Simulation summary

| compound | case | method | remark | log10 proton-transfer rate constant (s⁻¹) at 100 °C, O–H···O → O···H–O, lowest-barrier hop, q = +1 | log10 proton-transfer rate constant (s⁻¹) at 250 °C, O–H···O → O···H–O, lowest-barrier hop, q = +1 | log10 proton-transfer rate constant (s⁻¹) at 400 °C, O–H···O → O···H–O, lowest-barrier hop, q = +1 |
|---|---|---|---|---|---|---|
| hydrogen interstitial (H_i) in low-density amorphous InGaZnO₄, density 4.75 g/cc | mean over sites | HSE06 + transition-state theory with r2SCAN prefactors | a learned potential made the glass; not checked against measurements | 3.8 | 6.2 | 7.7 |